Relaxed structures from a DFT study of interstitial H near the interface of amorphous HfO2 on amorphous Al2O3

They can include metastable forms and reference structures, such as a clean host or a free molecule. Learned potentials proposed many of the starting structures, and made any amorphous part.

A periodic cell (Al52HHf40O158, charge +1), relaxed in r2SCAN:
251
Lattice="11 0 0 0 11 0 0 0 23.3476" pbc="T T T"
Al 3.299 7.17 0.025
O 0.752 4.529 0.149
Hf 0.044 6.572 0.232
Hf 1.194 9.514 0.346
O 2.421 0.181 0.543
Hf 4.692 2.317 0.457
O 9.672 3.095 0.513
O 3.75 5.463 0.53
O 7.119 7.277 0.629
Hf 8.182 1.845 0.806
Hf 4.516 9.994 0.979
O 10.063 8.255 1.135
Hf 8.073 8.961 1.081
O 1.739 7.612 1.172
O 4.421 7.836 1.327
O 8.599 10.99 1.485
O 7.479 4.987 1.582
O 0.983 1.948 1.676
Hf 5.359 5.837 1.846
O 6.317 9.835 1.802
O 4.408 1.169 2.024
O 5.068 3.775 1.96
O 10.195 5.666 2.012
Hf 0.075 3.784 2.144
O 0.884 9.865 2.358
O 7.071 1.776 2.623
Hf 2.349 0.735 2.75
O 3.44 9.943 2.662
O 1.654 4.413 3.036
Hf 2.888 8.004 3.072
Hf 10.661 8.328 3.137
O 8.442 9.03 3.164
Hf 8.431 5.267 3.319
O 3.904 6.29 3.32
Hf 7.382 10.898 3.364
O 9.544 3.488 3.522
O 6.597 6.461 3.494
Hf 5.288 2.639 3.66
O 1.176 7.177 3.709
O 3.477 1.839 4.138
O 9.414 6.958 4.182
O 7.085 3.976 4.341
O 1.252 0.875 4.43
O 8.96 0.565 4.479
O 4.505 4.233 4.611
Hf 2.602 5.162 4.591
Hf 7.455 7.93 4.728
O 6.357 9.751 4.73
Hf 8.385 2.518 5.037
O 3.198 8.518 4.966
O 10.764 9.159 4.963
O 6.445 1.564 5.15
Hf 10.758 0.11 5.451
O 1.895 3.518 5.56
Hf 5.715 5.548 5.645
O 7.741 6.05 5.767
O 5.746 7.579 5.857
O 1.321 6.046 6.043
Hf 4.634 9.279 6.008
O 4.175 0.262 6.072
Hf 2.624 1.635 6.077
O 10.044 5.075 6.117
Hf 10.517 7.173 6.069
O 10.284 2.088 6.173
O 8.58 8.595 6.22
O 3.808 5.854 6.477
O 1.42 0.026 6.803
O 8.091 3.171 6.904
O 4.335 2.819 7.001
Hf 0.628 4.129 7.001
Hf 5.649 1.243 7.165
O 0.912 8.206 7.292
O 9.897 10.62 7.384
O 7.72 0.811 7.493
O 6.268 5.012 7.539
Hf 8.417 5.105 7.486
Hf 2.548 6.945 7.631
Hf 7.919 9.822 7.572
O 5.872 10.104 7.684
O 1.606 2.435 7.824
O 3.693 8.683 7.836
O 9.598 6.91 7.853
Hf 9.413 1.794 8.057
Hf 0.643 9.942 8.306
O 10.066 3.794 8.414
O 1.47 5.353 8.408
O 3.868 0.774 8.649
Hf 4.866 4.031 8.621
O 5.997 2.36 8.913
O 10.998 0.819 9.335
O 4.09 5.908 9.314
O 8.405 9.219 9.357
Hf 4.321 9.918 9.385
Hf 2.243 1.671 9.584
O 8.398 5.467 9.553
O 3.154 3.537 9.691
O 2.127 10.321 9.731
Hf 9.458 7.321 9.852
O 10.992 8.707 9.88
O 8.839 2.168 9.98
O 2.191 7.324 9.967
O 5.815 8.415 10.007
Hf 2.133 5.244 10.291
O 5.898 10.927 10.391
Hf 9.573 4.014 10.507
O 0.746 3.788 10.572
O 5.62 3.974 10.797
Hf 5.671 1.879 10.866
Hf 4.547 7.126 10.869
O 10.586 6.059 11.006
Hf 7.272 9.579 11.048
Hf 10.226 0.801 11.24
O 3.778 1.518 11.218
Hf 1.57 8.94 11.237
O 3.676 8.961 11.206
O 1.327 1.447 11.54
O 8.393 7.832 11.488
O 8.298 0.227 11.765
O 3.14 5.982 12.035
O 6.134 6.465 12.045
O 10.16 2.611 12.124
O 8.265 4.407 12.059
Al 6.527 4.722 12.064
O 0.037 10.12 12.066
Al 0.856 3.138 12.226
Al 2.801 1.208 12.685
O 6.536 2.045 12.698
Al 10.676 6.205 12.771
Al 7.492 7.302 12.963
O 0.942 7.525 12.973
O 6.849 9.068 12.979
O 0.602 4.737 13.12
O 2.197 10.484 13.161
Al 8.178 1.27 13.328
O 2.21 2.86 13.381
O 4.307 0.64 13.623
O 9.04 6.297 13.574
Al 2.903 6.51 13.71
O 9.832 0.609 13.78
H 0.683 8.167 13.757
Al 0.411 10.626 13.847
O 6.581 4.535 13.864
Al 8.368 4.483 13.986
O 3.559 8.169 13.994
Al 5.681 1.531 14.192
Al 3.615 10.018 14.238
O 8.66 2.754 14.299
O 7.055 0.437 14.548
O 4.438 5.848 14.499
Al 6.861 9.669 14.642
Al 1.503 4.047 14.69
O 6.786 7.321 14.746
O 0.301 9.169 14.831
O 0.847 1.095 14.976
Al 10.223 2.039 14.957
Al 4.934 7.548 15.039
O 1.983 5.788 15.074
Al 5.415 4.565 15.167
O 5.208 9.476 15.285
O 5.258 2.747 15.439
O 10.833 3.747 15.376
O 8.288 9.189 15.613
O 8.414 5.166 15.804
O 3.137 10.826 15.761
Al 8.228 7.26 15.894
O 2.413 3.172 15.99
Al 2.216 1.324 16.051
O 9.989 7.043 16.203
O 9.579 1.209 16.381
Al 10.239 5.142 16.445
Al 0.109 8.417 16.39
Al 9.091 10.477 16.512
O 4.306 7.32 16.675
Al 2.278 6.226 16.824
O 5.85 4.902 16.898
Al 4.329 10.29 17.023
Al 5.507 2.35 17.22
O 1.63 7.876 17.152
O 0.728 5.457 17.345
O 7.226 2.867 17.432
Al 7.628 4.681 17.366
O 10.417 9.764 17.432
O 5.345 0.667 17.475
O 7.359 7.166 17.477
Al 8.52 1.729 17.648
O 7.964 0.041 17.744
O 2.534 1.536 17.752
Al 2.545 3.373 17.787
Al 5.606 7.597 17.814
O 3.194 5.155 17.914
O 9.565 4.373 17.953
O 5.478 9.303 18.026
O 2.929 10.063 18.189
O 4.413 3.154 18.432
Al 4.905 4.968 18.479
Al 2.103 8.639 18.67
Al 6.723 10.322 18.737
O 1.164 3.515 18.946
Al 0.176 5.021 19.033
O 7.606 5.154 19.1
O 9.172 2.089 19.199
O 5.311 6.581 19.185
Al 10.687 10.386 19.152
Al 2.69 0.498 19.256
Al 7.975 7.012 19.287
O 0.853 0.628 19.518
O 9.687 6.938 19.507
O 7.561 8.903 19.5
Al 8.811 3.885 19.635
O 0.63 8.982 19.59
O 1.103 6.27 19.942
O 3.035 7.938 19.957
O 6.681 0.471 20.151
Al 0.989 2.285 20.202
O 2.742 1.983 20.302
O 5.341 4.444 20.288
O 9.454 10.768 20.344
Al 3.957 3.217 20.415
Al 10.984 7.575 20.439
O 3.791 10.649 20.528
Al 8.269 1.294 20.558
O 10.275 4.274 20.556
Al 2.671 6.325 20.781
O 7.831 3.064 20.888
Al 5.714 6.107 20.999
O 7.249 7.011 21.019
O 2.96 4.546 21.12
Al 7.228 8.752 21.223
Al 3.974 8.897 21.154
Al 5.263 0.338 21.296
O 5.048 2.268 21.453
O 5.646 9.398 21.588
Al 6.374 3.507 21.666
O 4.312 6.983 21.719
O 0.472 2.426 21.907
O 0.072 8.118 22.146
Al 9.576 10.615 22.095
O 8.526 1.013 22.31
Al 10.379 3.889 22.358
O 6.38 5.119 22.427
O 1.928 6.367 22.425
O 8.395 9.326 22.428
O 9.438 5.561 22.721
O 3.107 8.982 22.785
Al 2.501 4.58 22.904
O 0.099 10.966 22.866
O 5.164 0.421 23.063
O 2.822 2.817 23.236
Al 1.347 1.566 23.283
O 6.63 2.73 23.309
Al 7.774 5.754 23.33

A periodic cell (Al52HHf40O158, charge +1), relaxed in r2SCAN:
251
Lattice="11 0 0 0 11 0 0 0 23.3476" pbc="T T T"
Al 3.294 7.178 0.027
O 0.746 4.539 0.145
Hf 0.038 6.583 0.227
Hf 1.187 9.524 0.35
O 2.412 0.19 0.543
Hf 4.684 2.325 0.46
O 9.665 3.103 0.51
O 3.745 5.468 0.527
O 7.12 7.284 0.631
Hf 8.177 1.853 0.811
Hf 4.513 10.002 0.983
O 10.063 8.267 1.128
Hf 8.071 8.97 1.081
O 1.733 7.62 1.17
O 4.417 7.838 1.329
O 8.596 10.997 1.484
O 7.474 4.987 1.584
O 0.975 1.955 1.676
Hf 5.353 5.838 1.849
O 6.314 9.842 1.803
O 4.403 1.169 2.022
O 5.061 3.777 1.963
O 10.191 5.677 2.008
Hf 0.072 3.794 2.142
O 0.871 9.873 2.358
O 7.067 1.777 2.625
O 3.428 9.944 2.657
Hf 2.339 0.737 2.75
O 1.651 4.416 3.035
Hf 2.887 8.002 3.072
Hf 10.658 8.322 3.134
O 8.438 9.029 3.162
Hf 8.424 5.266 3.324
O 3.901 6.286 3.321
Hf 7.378 10.898 3.371
O 9.54 3.489 3.517
O 6.591 6.459 3.495
Hf 5.285 2.635 3.663
O 1.175 7.176 3.705
O 3.474 1.832 4.137
O 9.409 6.955 4.18
O 7.082 3.971 4.341
O 1.248 0.869 4.435
O 8.961 0.561 4.481
O 4.501 4.227 4.614
Hf 2.599 5.158 4.597
Hf 7.451 7.927 4.728
O 6.357 9.746 4.735
Hf 8.385 2.514 5.034
O 3.197 8.52 4.961
O 10.762 9.15 4.961
O 6.445 1.554 5.144
Hf 10.757 0.097 5.458
O 1.895 3.508 5.555
Hf 5.708 5.545 5.646
O 7.737 6.044 5.765
O 5.745 7.575 5.86
O 1.307 6.035 6.039
Hf 4.629 9.268 6.017
O 4.174 0.253 6.07
Hf 2.621 1.622 6.076
O 10.033 5.061 6.112
Hf 10.504 7.161 6.069
O 10.286 2.084 6.174
O 8.582 8.585 6.218
O 3.8 5.855 6.468
O 1.42 0.008 6.804
O 8.087 3.157 6.903
O 4.334 2.805 7.002
Hf 0.619 4.106 6.991
Hf 5.645 1.227 7.169
O 0.897 8.193 7.295
O 9.897 10.613 7.389
O 7.715 0.8 7.492
O 6.262 4.999 7.535
Hf 8.41 5.093 7.484
Hf 2.528 6.932 7.637
Hf 7.917 9.813 7.569
O 5.871 10.09 7.687
O 1.609 2.416 7.82
O 3.686 8.669 7.837
O 9.587 6.893 7.854
Hf 9.407 1.785 8.054
Hf 0.653 9.927 8.317
O 10.059 3.784 8.415
O 1.484 5.306 8.39
O 3.873 0.752 8.649
Hf 4.862 4.016 8.621
O 5.997 2.348 8.917
O 0.007 0.81 9.325
O 4.096 5.895 9.308
O 8.398 9.212 9.354
Hf 4.307 9.891 9.396
Hf 2.249 1.645 9.577
O 8.384 5.448 9.554
O 3.154 3.519 9.688
O 2.129 10.299 9.736
O 2.14 7.29 9.909
Hf 9.444 7.305 9.851
O 10.967 8.704 9.897
O 8.844 2.15 9.982
O 5.817 8.412 10.014
Hf 2.134 5.226 10.284
O 5.886 10.916 10.407
Hf 9.572 4.007 10.51
O 0.736 3.778 10.58
O 5.625 3.968 10.801
Hf 5.678 1.872 10.868
Hf 4.579 7.084 10.87
O 10.564 6.041 10.999
Hf 7.273 9.577 11.047
Hf 10.24 0.78 11.216
O 3.782 1.518 11.214
O 3.649 8.896 11.197
Hf 1.543 8.844 11.261
O 1.331 1.433 11.537
O 8.396 7.835 11.488
O 8.317 0.215 11.776
O 3.172 5.963 12.003
O 6.162 6.451 12.043
O 10.16 2.57 12.133
O 8.274 4.397 12.07
Al 6.536 4.705 12.073
O 0.044 10.11 12.095
Al 0.852 3.119 12.229
Al 2.816 1.21 12.681
O 6.557 2.048 12.696
Al 10.734 6.224 12.761
O 1.067 7.455 12.901
Al 7.507 7.298 12.963
O 6.849 9.063 12.978
O 0.606 4.718 13.118
O 2.199 10.52 13.205
Al 8.198 1.27 13.328
O 2.201 2.837 13.393
O 4.335 0.639 13.606
O 9.072 6.308 13.572
Al 2.768 6.594 13.638
O 9.825 0.581 13.842
Al 0.434 10.684 13.827
O 6.586 4.539 13.874
Al 8.38 4.49 13.986
O 3.547 8.199 13.99
Al 5.697 1.539 14.19
H 0.581 8.443 14.166
Al 3.634 10.036 14.242
O 8.672 2.758 14.304
O 4.391 5.853 14.47
O 7.066 0.438 14.555
Al 6.854 9.666 14.636
Al 1.508 4.066 14.683
O 6.776 7.319 14.741
O 0.343 9.146 14.844
O 0.838 1.087 15.016
Al 10.221 2.049 14.983
Al 4.899 7.528 15.012
Al 5.383 4.582 15.148
O 1.955 5.818 15.067
O 5.208 9.478 15.291
O 5.251 2.75 15.434
O 10.841 3.751 15.386
O 8.295 9.194 15.602
O 8.42 5.178 15.805
O 3.156 10.857 15.761
Al 8.213 7.258 15.887
O 2.419 3.194 15.988
Al 2.23 1.349 16.051
O 9.977 7.057 16.209
O 9.57 1.234 16.407
Al 10.245 5.143 16.448
Al 0.081 8.399 16.479
Al 9.053 10.51 16.5
O 4.275 7.319 16.663
Al 2.299 6.245 16.809
O 5.838 4.917 16.884
Al 4.331 10.302 17.021
Al 5.499 2.359 17.217
O 1.629 7.894 17.162
O 0.732 5.484 17.344
O 7.214 2.883 17.432
Al 7.614 4.694 17.356
O 10.407 9.799 17.401
O 5.348 0.675 17.497
O 7.343 7.18 17.468
O 7.947 0.057 17.748
Al 8.503 1.747 17.665
O 2.541 1.557 17.752
Al 2.546 3.393 17.787
Al 5.586 7.601 17.797
O 3.192 5.168 17.915
O 9.571 4.385 17.958
O 5.463 9.305 18.023
O 2.923 10.081 18.183
O 4.413 3.167 18.432
Al 4.903 4.978 18.477
Al 2.106 8.658 18.679
Al 6.698 10.34 18.736
O 1.164 3.528 18.943
Al 0.178 5.032 19.029
O 7.6 5.169 19.089
Al 10.678 10.413 19.145
O 9.164 2.106 19.208
O 5.302 6.594 19.177
Al 2.691 0.516 19.253
Al 7.959 7.032 19.277
O 0.852 0.645 19.509
O 9.674 6.97 19.49
O 7.549 8.923 19.494
Al 8.806 3.905 19.636
O 0.611 8.997 19.563
O 1.093 6.288 19.941
O 3.025 7.955 19.966
O 6.674 0.487 20.154
Al 0.987 2.301 20.202
O 2.74 1.996 20.302
O 5.337 4.458 20.289
O 9.449 10.784 20.341
Al 3.954 3.232 20.417
Al 10.972 7.592 20.432
O 3.787 10.661 20.525
Al 8.259 1.311 20.566
O 10.273 4.292 20.554
Al 2.662 6.337 20.782
O 7.828 3.085 20.894
Al 5.708 6.119 20.998
O 7.24 7.025 21.008
O 2.952 4.558 21.117
Al 7.223 8.766 21.218
Al 3.97 8.909 21.161
Al 5.256 0.352 21.298
O 5.044 2.282 21.455
O 5.642 9.411 21.587
Al 6.369 3.521 21.673
O 4.306 6.994 21.718
O 0.465 2.436 21.904
O 0.068 8.13 22.136
Al 9.57 10.626 22.093
O 8.519 1.023 22.312
Al 10.372 3.9 22.357
O 6.377 5.133 22.429
O 1.923 6.377 22.425
O 8.39 9.336 22.423
O 9.431 5.571 22.718
O 3.105 8.992 22.789
Al 2.494 4.588 22.903
O 0.094 10.976 22.861
O 5.155 0.43 23.063
O 2.814 2.825 23.233
Al 1.339 1.574 23.283
O 6.623 2.738 23.312
Al 7.771 5.76 23.338

A periodic cell (Al52HHf40O158, charge -1), relaxed in r2SCAN:
251
Lattice="11 0 0 0 11 0 0 0 23.3476" pbc="T T T"
Al 3.329 7.166 0.02
O 0.78 4.521 0.151
Hf 0.072 6.562 0.263
Hf 1.224 9.512 0.341
Hf 4.735 2.306 0.448
O 2.447 0.181 0.5
O 9.691 3.086 0.512
O 3.779 5.466 0.534
O 7.143 7.275 0.598
Hf 8.196 1.84 0.807
Hf 4.549 9.995 0.958
Hf 8.09 8.952 1.118
O 1.777 7.615 1.15
O 10.077 8.237 1.17
O 4.456 7.838 1.315
O 8.619 10.984 1.461
O 1.017 1.962 1.647
O 7.498 4.995 1.581
O 6.331 9.834 1.816
O 5.088 3.777 1.943
Hf 5.382 5.84 1.861
O 4.424 1.162 1.996
O 10.212 5.654 2.013
Hf 0.094 3.779 2.167
O 0.913 9.872 2.336
O 7.055 1.779 2.578
O 3.456 9.958 2.616
Hf 2.365 0.747 2.731
O 1.665 4.443 3.031
Hf 2.931 8.027 3.061
Hf 10.691 8.341 3.176
O 8.447 9.06 3.187
Hf 8.449 5.292 3.329
O 3.936 6.311 3.325
Hf 7.374 10.926 3.39
O 9.555 3.511 3.535
O 6.632 6.511 3.47
Hf 5.298 2.665 3.669
O 1.229 7.194 3.679
O 3.502 1.833 4.124
O 9.435 6.977 4.19
O 1.21 0.975 4.337
O 7.091 4.009 4.32
O 8.958 0.619 4.447
O 4.506 4.256 4.61
Hf 2.588 5.228 4.613
Hf 7.467 7.954 4.754
O 6.389 9.79 4.772
O 3.233 8.61 4.924
O 10.764 9.224 4.944
O 6.45 1.582 5.112
Hf 8.364 2.557 5.065
Hf 10.765 0.187 5.401
O 1.9 3.558 5.535
Hf 5.694 5.587 5.664
O 7.729 6.088 5.78
O 5.745 7.622 5.85
O 1.267 6.088 6.025
O 4.183 0.307 6.123
Hf 2.656 1.702 6.086
O 10.275 2.153 6.146
Hf 4.637 9.322 6.051
O 10.007 5.128 6.166
Hf 10.438 7.21 6.166
O 8.611 8.59 6.255
O 3.784 5.941 6.42
O 1.444 0.09 6.679
O 8.054 3.214 6.913
O 4.34 2.862 7.016
Hf 0.601 4.12 6.973
O 0.886 8.274 7.247
Hf 5.63 1.279 7.26
O 9.909 10.702 7.34
O 7.704 0.846 7.462
O 6.233 5.077 7.541
Hf 8.388 5.143 7.554
Hf 2.482 6.997 7.639
Hf 7.931 9.862 7.593
O 5.881 10.124 7.725
O 1.623 2.431 7.81
O 3.658 8.742 7.824
O 9.602 6.926 7.976
Hf 9.41 1.804 8.056
Hf 0.694 10.059 8.241
O 1.623 5.229 8.3
O 10.053 3.778 8.392
Hf 4.84 4.104 8.675
O 3.96 0.855 8.76
O 6.015 2.44 8.95
O 0.008 0.892 9.329
O 4.073 5.991 9.343
O 8.366 9.374 9.391
Hf 4.265 9.945 9.433
O 8.303 5.415 9.587
Hf 2.14 1.801 9.692
O 3.192 3.583 9.712
O 1.968 7.344 9.733
O 10.876 8.946 9.714
O 2.115 10.409 9.688
O 8.818 2.122 9.954
Hf 9.697 7.296 10.045
O 5.749 8.462 10.063
Hf 1.926 5.302 10.271
O 10.793 5.634 10.386
O 0.907 3.5 10.501
Hf 9.532 4.014 10.474
O 5.809 10.942 10.521
O 5.577 4.021 10.832
Hf 5.499 1.904 10.852
Hf 4.528 7.12 10.918
Hf 7.247 9.591 11.052
Hf 10.161 0.835 11.242
Hf 1.38 8.926 11.158
O 3.52 8.894 11.158
O 3.628 1.536 11.308
O 8.322 7.788 11.43
O 1.211 1.37 11.69
O 8.236 0.263 11.788
O 0.06 7.541 11.808
O 2.971 6.131 12.021
O 10.111 2.685 12.103
O 8.278 4.488 12.077
Al 6.536 4.748 12.062
O 6.102 6.481 12.082
O 10.936 10.151 12.081
Al 0.821 3.151 12.239
O 6.424 2.058 12.673
Al 2.676 1.164 12.776
O 0.596 4.813 13.042
Al 7.493 7.314 12.968
O 6.878 9.062 13.018
Al 10.816 6.431 13.115
O 2.091 10.393 13.247
Al 8.103 1.31 13.314
O 2.196 2.904 13.382
O 9.044 6.363 13.647
O 4.195 0.614 13.693
O 9.785 0.696 13.731
Al 2.857 6.472 13.772
Al 0.305 10.645 13.839
O 6.601 4.552 13.858
Al 8.385 4.518 13.97
H 1.003 7.223 13.979
O 3.519 8.137 14.039
Al 5.597 1.521 14.171
O 8.619 2.782 14.307
Al 3.533 9.965 14.275
O 6.995 0.462 14.525
O 4.45 5.843 14.451
Al 1.541 3.975 14.721
Al 6.845 9.697 14.669
O 6.755 7.266 14.759
O 0.867 1.16 14.887
Al 10.203 2.07 14.914
Al 4.936 7.527 15.031
Al 5.427 4.573 15.137
O 2.108 5.617 15.173
O 10.818 9.605 15.202
O 10.836 3.773 15.336
O 5.181 9.46 15.293
O 5.229 2.775 15.392
O 8.234 9.146 15.623
O 8.434 5.15 15.811
O 3.039 10.717 15.814
Al 8.229 7.253 15.86
O 2.403 3.083 16.031
Al 2.169 1.251 16.078
O 10.003 7.027 16.213
Al 9.352 10.377 16.34
O 9.68 1.182 16.352
Al 10.248 5.131 16.451
Al 0.084 8.408 16.475
O 4.34 7.285 16.687
O 5.861 4.852 16.89
Al 2.289 6.177 16.866
Al 4.351 10.252 17.008
O 1.648 7.86 17.143
Al 5.52 2.352 17.155
O 5.303 0.68 17.315
Al 7.646 4.621 17.34
O 7.26 2.806 17.38
O 0.726 5.453 17.373
O 7.393 7.131 17.48
Al 8.534 1.616 17.579
O 10.382 9.653 17.624
O 8.036 10.937 17.61
O 2.49 1.471 17.786
Al 2.557 3.308 17.812
Al 5.65 7.58 17.808
O 9.593 4.326 17.944
O 3.202 5.118 17.963
O 5.55 9.297 18.027
O 2.983 10.016 18.228
O 4.429 3.112 18.419
Al 4.926 4.94 18.472
Al 2.127 8.605 18.683
Al 6.894 10.216 18.698
O 1.169 3.491 18.959
Al 0.168 5.006 19.049
O 9.171 2.016 19.145
O 7.631 5.098 19.076
O 5.352 6.555 19.177
Al 10.707 10.328 19.238
Al 2.708 0.453 19.283
Al 8.033 6.947 19.268
O 9.752 6.839 19.504
O 7.678 8.833 19.512
O 0.876 0.575 19.592
Al 8.833 3.808 19.59
O 0.695 8.939 19.672
O 3.086 7.888 19.941
O 1.141 6.222 19.964
O 6.728 0.406 20.082
Al 1.012 2.257 20.21
O 2.767 1.961 20.304
O 5.367 4.418 20.271
Al 3.99 3.186 20.404
O 9.464 10.741 20.394
Al 8.288 1.251 20.532
Al 0.021 7.518 20.468
O 3.818 10.624 20.546
O 10.269 4.219 20.554
O 7.841 3.012 20.841
Al 2.716 6.289 20.779
Al 5.751 6.079 20.982
O 7.299 6.961 21.004
O 3.006 4.518 21.13
Al 4.015 8.865 21.139
Al 7.284 8.699 21.229
Al 5.32 0.298 21.261
O 5.098 2.226 21.412
O 5.697 9.361 21.544
Al 6.407 3.481 21.639
O 4.358 6.96 21.715
O 0.503 2.418 21.912
Al 9.563 10.614 22.146
O 0.072 8.076 22.167
O 8.507 1.008 22.303
Al 10.402 3.881 22.364
O 6.421 5.091 22.401
O 1.967 6.353 22.42
O 8.41 9.303 22.453
O 9.468 5.549 22.723
O 3.147 8.969 22.765
Al 2.534 4.575 22.911
O 0.101 10.95 22.879
O 5.227 0.402 23.036
O 2.868 2.814 23.226
Al 1.388 1.572 23.272
O 6.658 2.733 23.288
Al 7.797 5.744 23.323
